First-principles data

CoCu2SiO4 [#121]; PBE; crystal density 5.066 g cm⁻³; nearest-neighbor distance averaged over all atoms 1.811 Å; lattice parameter a 4.438 Å; unit-cell parameter c 9.256 Å; mean distance d_avg of the 4 nearest atoms from the O site 1.964 Å
rutile-type ruthenium(IV) oxide, +0.5% uniaxial strain along [001]; PBEsol; minimum optical phonon frequency ω_min at the Γ point (imaginary modes negative) 182.2 cm-1